Simulation summary

r²SCAN+U predicts that the (10-1) surface of Ba2MnO3 [C2/c] (ending in BaMn over BaO2) has a change in distance of the outermost Ba atoms from the slab midplane on relaxation of -0.29 Å and a change in distance of the outermost Mn atoms from the slab midplane on relaxation of -0.23 Å.

r²SCAN with HSE06 band edges gives a Ba monovacancy in monoclinic Ba2Mg3F10 [C2/m] (Wyckoff position 4i (0.11, 0, 0.72), at the chemical potential limit that most favours the defect) (remark: further charges may be stable) a ΔE_f(q = -1) with the Fermi energy at the VBM of 4.23 eV and a ΔE_f(q = -2) with the Fermi energy at the VBM of 7.20 eV.

r2SCAN gives the (0001) surface of geikielite (MgTiO3) [R-3] (ending in Mg over 3 O, from the bulk band edges) an ionization potential of 6.06 eV.

r2SCAN gives the Ba–In antisite pair in tetragonal Ba11In6O3 [I4/mcm] (charge: 0) a formation energy of a close antisite pair of 1.32 eV.